Simulation summary

r2SCAN run on zirconium oxide (ZrO2) (space group Pca21, #29), point defect Re_{Zr} finished: minimum Re–O interatomic distance in charge state -1 = 2.03 Å, off-center displacement of Re (charge state -1) = 0.45 Å, minimum Re–O interatomic distance in charge state -2 = 2.06 Å, off-center displacement of Re (charge state -2) = 0.59 Å, minimum Re–O interatomic distance in charge state -3 = 2.07 Å, off-center displacement of Re (charge state -3) = 0.70 Å
DD-RSH-CAM run on magnesia (MgO), point defect Re_{Mg} finished: minimum Re–O interatomic distance in charge state +2 = 2.03 Å, off-center displacement of Re (charge state +2) = 0.00 Å, minimum Re–O interatomic distance in charge state +1 = 2.05 Å, off-center displacement of Re (charge state +1) = 0.01 Å, minimum Re–O interatomic distance in charge state 0 = 2.16 Å, off-center displacement of Re (charge state 0) = 0.00 Å
DD-RSH-CAM run on wurtzite ZnO (space group P63mc), Re on Zn's site (remark: this charge state isn't settled) finished: minimum Re–O interatomic distance in charge state +5 = 1.73 Å, off-center displacement of Re (charge state +5) = 0.26 Å, minimum Re–O interatomic distance in charge state +4 = 1.74 Å, off-center displacement of Re (charge state +4) = 0.27 Å, minimum Re–O interatomic distance in charge state +3 = 1.83 Å, off-center displacement of Re (charge state +3) = 0.29 Å
DD-RSH-CAM run on bixbyite indium sesquioxide (space group Ia-3, #206), point defect Re_{In}, on the 24d site with 6 O neighbours at a mean 2.19 Å (remark: this charge state isn't settled) finished: minimum Re–O interatomic distance in charge state +4 = 1.79 Å, off-center displacement of Re (charge state +4) = 0.04 Å, minimum Re–O interatomic distance in charge state +3 = 1.80 Å, off-center displacement of Re (charge state +3) = 0.04 Å, minimum Re–O interatomic distance in charge state +2 = 1.91 Å, off-center displacement of Re (charge state +2) = 0.00 Å
HSE06 run on MgAl2O4 spinel (space group Fd-3m), Re on Mg's site (remark: this charge state isn't settled) finished: minimum Re–O interatomic distance in charge state +5 = 1.72 Å, off-center displacement of Re (charge state +5) = 0.40 Å, minimum Re–O interatomic distance in charge state +4 = 1.73 Å, off-center displacement of Re (charge state +4) = 0.40 Å, minimum Re–O interatomic distance in charge state +3 = 1.83 Å, off-center displacement of Re (charge state +3) = 0.01 Å
r2SCAN run on beta-gallia, point defect Re_{Ga}, on the 4i site with 6 O neighbours at a mean 2.00 Å finished: minimum Re–O interatomic distance in charge state +1 = 2.01 Å, off-center displacement of Re (charge state +1) = 0.04 Å
DD-RSH-CAM run on HfO2 (space group Pca21), Re on Hf's site finished: minimum Re–O interatomic distance in charge state +3 = 1.74 Å, off-center displacement of Re (charge state +3) = 0.07 Å, minimum Re–O interatomic distance in charge state +2 = 1.81 Å, off-center displacement of Re (charge state +2) = 0.04 Å, minimum Re–O interatomic distance in charge state +1 = 1.95 Å, off-center displacement of Re (charge state +1) = 0.05 Å
HSE06 run on rutile SnO₂, Re substitutional on Sn finished: minimum Re–O interatomic distance in charge state 0 = 2.03 Å, off-center displacement of Re (charge state 0) = 0.00 Å